r2SCAN meta-GGA run on a-In–Ga–Zn–O with cation ratio In:Ga:Zn = 1:4:1, Zn atom (bonded to 4 O; 2.45 Å from the defect) at interstitial H (charge -1; as H on metal; nearest metals Ga at 1.6 Å, Zn at 2.4 Å, Ga at 2.8 Å, Zn at 2.9 Å and Ga at 3.0 Å) (remark: not checked against measurements; a learned potential made the glass; usually not the lowest form at this charge; without the cell's charged background, about 0.2 eV higher per unit of positive charge; with the core hole its sign may differ) finished: ΔEB(Zn 1s, initial state) with respect to the pristine-film Zn average = 0.13 eV, initial-state zinc 1s core-electron binding energy minus that of the same atom without the defect = 0.06 eV
r2SCAN meta-GGA run on amorphous gallium zinc oxide with an atomic Ga:Zn ratio of 2:1, Zn atom (bonded to 4 O; 3.35 Å from the defect) at interstitial H (charge -1; as a hydroxyl; nearest metals Ga at 2.4 Å, Zn at 2.7 Å, Ga at 2.8 Å, Ga at 3.0 Å and Ga at 3.0 Å) (remark: not checked against measurements; a learned potential made the glass; metals trap two of the electrons; without the cell's charged background, about 0.2 eV higher per unit of positive charge; with the core hole its sign may differ) finished: ΔEB(Zn 1s, initial state) with respect to the pristine-film Zn average = -0.47 eV, initial-state zinc 1s core-electron binding energy minus that of the same atom without the defect = -0.01 eV
r2SCAN meta-GGA run on a-In–Ga–Zn–O with cation ratio In:Ga:Zn = 1:3:6, Zn atom (neighbours O at 1.95, 1.97 and 2.12 Å; H at 1.57 Å; nearest metal Zn at 2.79 Å; 1.57 Å from the defect) at interstitial H (charge -1; as H on metal; nearest metals Zn at 1.6 Å, Zn at 1.9 Å, Zn at 2.7 Å, Ga at 2.9 Å and Zn at 3.3 Å) (remark: not checked against measurements; a learned potential made the glass; usually not the lowest form at this charge; includes a lasting rearrangement of the glass; without the cell's charged background, about 0.2 eV higher per unit of positive charge; with the core hole its sign may differ) finished: ΔEB(Zn 1s, initial state) with respect to the pristine-film Zn average = 0.47 eV, initial-state zinc 1s core-electron binding energy minus that of the same atom without the defect = 0.01 eV
r2SCAN meta-GGA run on amorphous Ga-Zn oxide (Ga:Zn = 1:2), Zn atom (bonded to 4 O; 3.26 Å from the defect) at interstitial H (charge -1; as H on metal; nearest metals Zn at 1.6 Å, Zn at 1.7 Å, Zn at 2.3 Å, Zn at 2.5 Å and Ga at 2.9 Å) (remark: not checked against measurements; a learned potential made the glass; usually not the lowest form at this charge; without the cell's charged background, about 0.2 eV higher per unit of positive charge; with the core hole its sign may differ) finished: ΔEB(Zn 1s, initial state) with respect to the pristine-film Zn average = 0.35 eV, initial-state zinc 1s core-electron binding energy minus that of the same atom without the defect = 0.15 eV
r2SCAN meta-GGA run on amorphous indium zinc oxide with an atomic In:Zn ratio of 1:3, Zn atom (bonded to 4 O; 3.49 Å from the defect) at an O vacancy holding one H (charge +1; as H on metal; the missing O was bonded to 4 Zn; nearest metals Zn at 1.9 Å, Zn at 2.0 Å, Zn at 2.1 Å, Zn at 2.7 Å and Zn at 3.4 Å) (remark: not checked against measurements; a learned potential made the glass; without the cell's charged background, about 0.2 eV higher per unit of positive charge; with the core hole its sign may differ) finished: ΔEB(Zn 1s, initial state) with respect to the pristine-film Zn average = 0.21 eV, initial-state zinc 1s core-electron binding energy minus that of the same atom without the defect = 0.14 eV
r2SCAN meta-GGA run on a-In–Ga–Zn–O with cation ratio In:Ga:Zn = 5:1:6, Zn atom (bonded to 4 O; 2.35 Å from the defect) at interstitial H (charge -1; as a hydroxyl; nearest metals Zn at 2.3 Å, Zn at 2.4 Å, Zn at 2.5 Å, In at 2.9 Å and Zn at 2.9 Å) (remark: not checked against measurements; a learned potential made the glass; it may ionize in a larger cell; metals trap two of the electrons, and in HSE06 such forms are almost never as stable as charge +1; includes a lasting rearrangement of the glass; without the cell's charged background, about 0.2 eV higher per unit of positive charge; with the core hole its sign may differ) finished: ΔEB(Zn 1s, initial state) with respect to the pristine-film Zn average = 0.33 eV, initial-state zinc 1s core-electron binding energy minus that of the same atom without the defect = -0.57 eV
r2SCAN meta-GGA run on amorphous gallium zinc oxide with an atomic Ga:Zn ratio of 1:5, Zn atom (with a share of the trapped electrons; neighbours O at 1.95, 1.97 and 2.06 Å; nearest metal Zn at 2.52 Å; 4.14 Å from the defect) at interstitial H (charge -1; as a hydroxyl; nearest metals Zn at 2.3 Å, Zn at 2.4 Å, Zn at 2.6 Å, Ga at 2.6 Å and Zn at 2.6 Å) (remark: not checked against measurements; a learned potential made the glass; metals trap two of the electrons, and in HSE06 such forms are almost never as stable as charge +1; includes a lasting rearrangement of the glass; without the cell's charged background, about 0.2 eV higher per unit of positive charge; with the core hole its sign may differ) finished: ΔEB(Zn 1s, initial state) with respect to the pristine-film Zn average = 0.95 eV, initial-state zinc 1s core-electron binding energy minus that of the same atom without the defect = 1.15 eV
r2SCAN meta-GGA run on a-In–Ga–Zn–O with cation ratio In:Ga:Zn = 1:3:2, Zn atom (neighbours O at 1.95, 1.97 and 2.01 Å; H at 1.72 Å; nearest metal Zn at 2.89 Å; 1.7 Å from the defect) at an O vacancy holding two H (charge 0; as two H on metals; the missing O was bonded to 1 Ga and 3 Zn; nearest metals Zn at 1.7 Å, Zn at 2.0 Å, Ga at 2.3 Å, Zn at 2.9 Å and Ga at 3.2 Å) (remark: not checked against measurements; a learned potential made the glass; with the core hole its sign may differ) finished: ΔEB(Zn 1s, initial state) with respect to the pristine-film Zn average = 0.57 eV, initial-state zinc 1s core-electron binding energy minus that of the same atom without the defect = 0.55 eV